Calculated properties

According to AM05, Rb2Ba3Sr3 (R3m) has a formation energy from the elements of 0.10 eV/atom. According to rev-vdW-DF2, SnMgO$_{2}$ (Imma) has a formation energy from the elements of -1.94 eV/atom. At the PBEsol level, LiPtAuGa (F-43m) shows a formation energy from the elements of -0.47 eV/atom. At the r2SCAN+rVV10 level, SrZnF$_{4}$ (Cmc2$_{1}$) shows a formation energy from the elements of -3.44 eV/atom. According to PBEsol, a sheet of GeBi$_{2}$Te$_{4}$ has a formation energy from the elements of -0.16 eV/atom. According to PBE, In$_{2}$Ga$_{2}$P$_{2}$SbAs (Pmm2) has a formation energy from the elements of -0.21 eV/atom. At the r2SCAN level, Cd$_{2}$ZnO$_{3}$ (Imm2) shows a formation energy from the elements of -1.30 eV/atom. According to PBE+D3, In4Te2SeS (P3m1) (P3m1 order with 12% unlike pairs) (remark: doubtful: it includes the strain energy of another functional's geometry) has a formation energy from the elements of -0.43 eV/atom. At the PET-OMat-S (machine-learned potential) level, CoNbAl$_{6}$ (C2/m) shows a formation energy from the elements of -0.27 eV/atom. According to MACE-MPA-0 (machine-learned potential), Zr$_{3}$SiO$_{8}$ (Immm) has a formation energy from the elements of -3.19 eV/atom. According to r2SCAN, Zr2CH (R-3m) (remark: doubtful: it includes the strain energy of another functional's geometry) has a formation energy from the elements of -0.79 eV/atom. According to r2SCAN, Cd$_{3}$Sn$_{5}$O$_{8}$ (Imm2) (remark: doubtful: it includes the strain energy of another functional's geometry) has a formation energy from the elements of -1.22 eV/atom. At the SevenNet-l3i5 (machine-learned potential) level, RbO$_{3}$Cl (P2$_{1}$/m) shows a formation energy from the elements of -0.75 eV/atom. Measurements on RbO3Cl (R3m) find a formation enthalpy of -392.4 kJ/mol (298 K). At the PBE+D3(BJ) level, NbReS$_{2}$Se$_{2}$ (Cm) shows a formation energy from the elements of -0.85 eV/atom. According to r2SCAN, ZrTi3Si2Ge2 (Pm) has a formation energy from the elements of -0.73 eV/atom. At the PBE+U level, AgCuVO$_{4}$ (Pnma) shows a formation energy from the elements of -1.48 eV/atom. According to PBE, Ag$_{2}$AuSn (Pmm2) has a formation energy from the elements of -0.06 eV/atom. At the PET-OMAD-S (machine-learned potential) level, C$_{5}$Si$_{3}$ (P3m1) shows a formation energy from the elements of 0.48 eV/atom. According to PET-OMat-S+D3(BJ) (machine-learned potential), AsAlN2 (P3m1) has a formation energy from the elements of -0.29 eV/atom. At the MACE-MPA-0 (machine-learned potential) level, BaSnZrTiO$_{6}$ (F$\bar{4}$3m) shows a formation energy from the elements of -2.85 eV/atom. According to PET-OMAD-S (machine-learned potential), SbGa$_{2}$AlN$_{4}$ (P3m1) has a formation energy from the elements of -0.42 eV/atom. At the PET-OMat-S (machine-learned potential) level, HfRuVN$_{3}$ (I4mm) shows a formation energy from the elements of -0.76 eV/atom. According to r2SCAN, beta′-TiNi$_{2}$Al has a formation energy from the elements of -0.64 eV/atom. According to SevenNet-0 (machine-learned potential), ZrGeSi$_{2}$O$_{8}$ (C2/m) has a formation energy from the elements of -2.44 eV/atom.